Calculated properties

## Sn:ZrO2, tetragonal P42/nmc, 6.25% cation-site substitution with 1.56% O-site vacancies that are not charge-compensated, cell and ions relaxed to zero stress, single Zr30Sn2O63 SQS cell
HSE06 on r2SCAN+rVV10 geometries results
remark: the same calculation in r2SCAN+rVV10 missed its lab check
total energy difference with respect to the polar Pca2_1 polymorph: 17.2 meV per formula unit

## P21/c ZrO2 co-doped with 3.12% Gd on the cation sublattice and 1.56% F on the anion sublattice, cell and ions relaxed to zero stress, single Zr31GdO63F SQS cell
GGA-PBEsol results
remark: not checked against measurements
total energy difference with respect to the polar Pca2_1 polymorph: -48.4 meV per formula unit

## t-HfO2:Ni (P42/nmc) with 9.38% Ni on the cation sublattice and 4.69% charge-compensating V_O on the O sublattice, cell and ions relaxed to zero stress, single Hf29Ni3O61 SQS cell
r2SCAN+rVV10 results
remark: this method missed its lab check; the tetragonal cell is distorted, and is tetragonal only on average
total energy difference with respect to the polar Pca2_1 polymorph: -17.5 meV per formula unit

## tetragonal (P42/nmc) ZrO2 with Ce on 9.38% of the cation sites, stress-free, one quasi-random Zr29Ce3O64 cell
GGA-PBEsol results
remark: the same calculation in r2SCAN+rVV10 missed its lab check
total energy difference with respect to the polar Pca2_1 polymorph: 5.7 meV per formula unit

## antipolar orthorhombic (Pbca) ZrO2 with Sc on 6.25% of the cation sites and F on 3.12% of the anion sites, stress-free, one quasi-random Zr30Sc2O62F2 cell
GGA-PBEsol results
remark: not checked against measurements
total energy difference with respect to the polar Pca2_1 polymorph: -10.0 meV per formula unit

## tetragonal (P42/nmc) HfO2 with Lu on 6.25% of the cation sites and compensating vacancies on 1.56% of the O sites, stress-free, one quasi-random Hf30Lu2O63 cell
r2SCAN+rVV10 results
remark: this method missed its lab check
total energy difference with respect to the polar Pca2_1 polymorph: 45.9 meV per formula unit

## antipolar orthorhombic Pbca Hf0.5Zr0.5O2 with cation fractions of 12.5% gadolinium and 12.5% niobium, cell and ions relaxed to zero stress, single Hf12Zr12Gd4Nb4O64 SQS cell
r2SCAN+rVV10 results
remark: not checked against measurements
total energy difference with respect to the polar Pca2_1 polymorph: -11.7 meV per formula unit

## HfO2, tetragonal, S.G. P42/nmc, 3.12% of cation sites occupied by C, cell and ions relaxed to zero stress, single Hf31CO64 SQS cell
r²SCAN results
remark: the same calculation in r2SCAN+rVV10 missed its lab check; the tetragonal cell is distorted, and is tetragonal only on average
total energy difference with respect to the polar Pca2_1 polymorph: 52.3 meV per formula unit

## HfO2, tetragonal, S.G. P42/nmc, 9.38% of cation sites occupied by Ti, cell and ions relaxed to zero stress, single Hf29Ti3O64 SQS cell
GGA-PBEsol results
remark: the same calculation in r2SCAN+rVV10 missed its lab check; the tetragonal cell is distorted, and is tetragonal only on average
total energy difference with respect to the polar Pca2_1 polymorph: 42.5 meV per formula unit

## nonpolar orthorhombic Pbcn polymorph of HfO2 at an Dy cation fraction of 6.25% and a compensating O-vacancy site fraction of 1.56%, cell and ions relaxed to zero stress, single Hf30Dy2O63 SQS cell
r²SCAN results
remark: not checked against measurements
total energy difference with respect to the polar Pca2_1 polymorph: 49.0 meV per formula unit

## antipolar orthorhombic (Pbca) Hf0.5Zr0.5O2 with Gd on 6.25% of the cation sites, Ga on 6.25% of the cation sites and compensating vacancies on 3.12% of the O sites, stress-free, one quasi-random Hf14Zr14Gd2Ga2O62 cell
HSE06 on r2SCAN+rVV10 geometries results
remark: not checked against measurements
total energy difference with respect to the polar Pca2_1 polymorph: 5.0 meV per formula unit

## monoclinic P21/c HfO2 co-doped with La (12.5%) and W (6.25%) on the cation sublattice, cell and ions relaxed to zero stress, single Hf26La4W2O64 SQS cell
r²SCAN results
remark: not checked against measurements; the monoclinic phase is strongly distorted
total energy difference with respect to the polar Pca2_1 polymorph: -49.3 meV per formula unit

## tetragonal (P42/nmc) ZrO2 with Co on 9.38% of the cation sites and compensating vacancies on 4.69% of the O sites, stress-free, one quasi-random Zr29Co3O61 cell
LDA results
remark: the same calculation in r2SCAN+rVV10 missed its lab check
total energy difference with respect to the polar Pca2_1 polymorph: -54.1 meV per formula unit

## HfO2 with the monoclinic P21/c structure and 3.12% cationic substitution by Te, cell and ions relaxed to zero stress, single Hf31TeO64 SQS cell
GGA-PBEsol results
remark: not checked against measurements
total energy difference with respect to the polar Pca2_1 polymorph: -61.7 meV per formula unit

## tetragonal (P42/nmc) Hf0.5Zr0.5O2 with Sc on 6.25% of the cation sites and compensating vacancies on 1.56% of the O sites, stress-free, one quasi-random Hf15Zr15Sc2O63 cell
r²SCAN results
remark: the same calculation in r2SCAN+rVV10 missed its lab check
total energy difference with respect to the polar Pca2_1 polymorph: 37.9 meV per formula unit

## Hf0.5Zr0.5O2 with the monoclinic P21/c structure and 12.5% cationic substitution by Sn, cell and ions relaxed to zero stress, single Hf14Zr14Sn4O64 SQS cell
r2SCAN+rVV10 results
remark: not checked against measurements
total energy difference with respect to the polar Pca2_1 polymorph: -28.6 meV per formula unit

## t-ZrO2:Er (P42/nmc) with 18.8% Er on the cation sublattice and 4.69% charge-compensating V_O on the O sublattice, cell and ions relaxed to zero stress, single Zr26Er6O61 SQS cell
HSE06 on r2SCAN+rVV10 geometries results
remark: the same calculation in r2SCAN+rVV10 missed its lab check; the polar phase is strongly distorted; a more distorted form of the stress-free polar phase is lower; nearer to cubic than to tetragonal
total energy difference with respect to the polar Pca2_1 polymorph: -63.4 meV per formula unit

## La/Si co-doped ZrO2 (12.5/6.25 cat.%, antipolar o-phase, Pbca) with 3.12% of its O sites vacant for charge balance, cell and ions relaxed to zero stress, single Zr26La4Si2O62 SQS cell
HSE06 on r2SCAN+rVV10 geometries results
remark: not checked against measurements; the polar phase is strongly distorted
total energy difference with respect to the polar Pca2_1 polymorph: 4.1 meV per formula unit

## yttrium and scandium co-doped monoclinic Hf0.5Zr0.5O2 (P21/c) on 6.25% and 6.25% of cation sites respectively, with 3.12% of O sites vacant for charge compensation, cell and ions relaxed to zero stress, single Hf14Zr14Y2Sc2O62 SQS cell
GGA-PBEsol results
remark: not checked against measurements; the polar phase is strongly distorted
total energy difference with respect to the polar Pca2_1 polymorph: -35.0 meV per formula unit

## HfO2 in the tetragonal P42/nmc phase with 12.5% scandium and 12.5% tantalum substitution on the cation sublattice, cell and ions relaxed to zero stress, single Hf24Sc4Ta4O64 SQS cell
r²SCAN results
remark: the same calculation in r2SCAN+rVV10 missed its lab check; the tetragonal cell is distorted, and is tetragonal only on average
total energy difference with respect to the polar Pca2_1 polymorph: 62.7 meV per formula unit

## Hf0.5Zr0.5O2, tetragonal, S.G. P42/nmc, 6.25% of cation sites occupied by Ti, cell and ions relaxed to zero stress, single Hf15Zr15Ti2O64 SQS cell
r²SCAN results
remark: the same calculation in r2SCAN+rVV10 missed its lab check; the tetragonal cell has distorted in this method
total energy difference with respect to the polar Pca2_1 polymorph: 39.3 meV per formula unit

## monoclinic (P21/c) HfO2 with Yb on 18.8% of the cation sites and compensating vacancies on 4.69% of the O sites, stress-free, one quasi-random Hf26Yb6O61 cell
r2SCAN+rVV10 results
remark: not checked against measurements; the polar phase is strongly distorted; a more distorted form of the stress-free polar phase is lower
total energy difference with respect to the polar Pca2_1 polymorph: -11.1 meV per formula unit

## antipolar orthorhombic (Pbca) ZrO2 with Gd on 6.25% of the cation sites, Ce on 3.12% of the cation sites and compensating vacancies on 1.56% of the O sites, stress-free, one quasi-random Zr29Gd2CeO63 cell
r²SCAN results
remark: not checked against measurements
total energy difference with respect to the polar Pca2_1 polymorph: -3.0 meV per formula unit

## antipolar orthorhombic (Pbca) ZrO2 with Y on 6.25% of the cation sites and F on 3.12% of the anion sites, stress-free, one quasi-random Zr30Y2O62F2 cell
HSE06 on r2SCAN+rVV10 geometries results
remark: not checked against measurements
total energy difference with respect to the polar Pca2_1 polymorph: -5.0 meV per formula unit